Computed values

- intermetallic Y₂CoZn (Fm3̄m), neutral zinc on the yttrium site (Zn_Y), cell size N_atoms = 32: r²SCAN+rVV10 average DOS within approximately ±0.4 eV of the Fermi level 0.620 states/eV per atom, spin polarization around the Fermi energy -0.98 %, net magnetic moment of the simulation cell (spin only) 5.2 μB, maximum local spin moment 1.557 μB
- Sr₆N₂OF₃ (C2/m), neutral copper at an interstitial site (Cuᵢ), cell size N_atoms = 36: SCAN+rVV10 (remark: doubtful: the average over energy may be far from the value at the Fermi level itself, and can even change the other way) average DOS within approximately ±0.4 eV of the Fermi level 0.116 states/eV per atom
- A15 IrCr₃, tin on the iridium site (Sn_Ir), 12.5% Sn-doped: r2SCAN meta-GGA average DOS within approximately ±0.4 eV of the Fermi level 1.196 states/eV per atom
- intermetallic Ta₅W₄Pd (P4/mmm), neutral tantalum on the tungsten site (Ta_W) (8-fold site), cell size N_atoms = 40: DFT (PBEsol) average DOS within approximately ±0.4 eV of the Fermi level 0.766 states/eV per atom
- Heusler AlCo₂Nb (Fm3̄m), neutral vacant niobium site (Va_Nb), cell size N_atoms = 32: r2SCAN meta-GGA average DOS within approximately ±0.4 eV of the Fermi level 0.493 states/eV per atom, net magnetic moment of the simulation cell (spin only) 11.01 μB, maximum local spin moment 1.055 μB
- strontium rhodium cobalt oxide (SrRhCoO₆) (P312), neutral cobalt self-interstitial (Coᵢ), cell size N_atoms = 27: DFT (PBEsol) average DOS within approximately ±0.4 eV of the Fermi level 0.721 states/eV per atom, spin polarization around the Fermi energy -10.87 %, net magnetic moment of the simulation cell (spin only) 3.164 μB, maximum local spin moment 0.395 μB
- Sc2RhZn (Fm-3m), neutral Sc-on-Zn antisite, 32-atom cell: HSE06 hybrid DFT average DOS within approximately ±0.4 eV of the Fermi level 0.499 states/eV per atom
- TaNbMo2C2 (P3m1), Zr substituting for Ta, 1 in 4: HSE12s average DOS within approximately ±0.4 eV of the Fermi level 0.299 states/eV per atom